HSE06 predicts that the (0001) surface of InS (R3m, No. 160) (top layer S, then In, from the bulk band edges) has an ionization energy of 6.28 eV.
HSE06 gives the (10-1) surface of C12H12Br2N2Zn (P-1, No. 2) (top layer Br (out of H2Br2), then H (out of CH), H, ZnBr (out of ZnCBr), C (out of C2H), a half-occupied layer of C2H2, N, CH (out of C2H), N, C (out of ZnCBr), C (out of CH), CH3, CH, C, C2H, CH2, C, H2Br (out of H2Br2) and C, from the bulk band edges) an ionization energy of 8.77 eV.
HSE06 predicts that the (001) surface of Sr2SnSbAs (P21/m) (ending in SrSb over Sn, from the bulk band edges) has an ionization energy of 3.64 eV.
HSE06 gives the (101) surface of CdZnSn2As4 (I-4, No. 82) (top layer a half-occupied layer of As, then Cd, from the bulk band edges) an ionization energy of 4.79 eV.
r²SCAN gives the (10-1) surface of K2PaF7 (C2/c) (ending in F over K, from the bulk band edges) an ionization energy of 8.33 eV.
r²SCAN predicts that the (01-12) surface of BiCuF6 (R-3, No. 148) (top layer F, then 2 F, from the bulk band edges) has an ionization energy of 8.34 eV.
HSE06 predicts that the (001) surface of Na3GaS3 (P2_1/c, No. 14) (top layer S, then Na, from the bulk band edges) has an ionization energy of 5.78 eV.
HSE06 predicts that the (110) surface of MnSiO3 (C2/c) (ending in O over Mn, from the bulk band edges) has an ionization energy of 7.13 eV.
r²SCAN gives the (10-11) surface of Sr7CaPt2O12 (R32, No. 155) (top layer Sr, then O, from the bulk band edges) an ionization energy of 3.90 eV.
r²SCAN gives the (310) surface of cubic perovskite PbTiO3 (top layer a half-occupied layer of O, then PbTiO, from the bulk band edges) an ionization energy of 5.71 eV. Experimentally, PbTiO3 (P4mm) has an ionisation energy of 6.9 eV (valence band maximum relative to vacuum).
r²SCAN predicts that the (001) surface of RuMo2S4 (P-1, No. 2) (top layer S, then S and Ru, from the bulk band edges) has an ionization energy of 5.60 eV.
HSE06 predicts that the (20-1) surface of CsCu2Sc3Te6 (C2/m, No. 12) (top layer a half-occupied layer of Cs, then Te, from the bulk band edges) has an ionization energy of 3.57 eV.
r2SCAN+rVV10 predicts that the (101) surface of C28H24CoN4O10 (P-1, No. 2) (top layer HO (out of CH2O), then C (out of C2ON), N (out of H2ON), H (out of H3O), C and CH2, from the bulk band edges) has an ionization energy of 4.62 eV.
r²SCAN gives the (100) surface of spinel CoRh2S4 (top layer 2 S, then 2 Rh, from the bulk band edges) an ionization energy of 5.79 eV.
HSE06 predicts that the (001) surface of Cd4TeSeS2 (I-42m, No. 121) (top layer a half-occupied layer of Cd, then 2 S, from the bulk band edges) has an ionization energy of 5.93 eV.
HSE06 gives the (11-20) surface of CdZnSeS (R3m, No. 160) (top layer CdZnSeS, then CdZnSeS, from the bulk band edges) an ionization energy of 5.93 eV.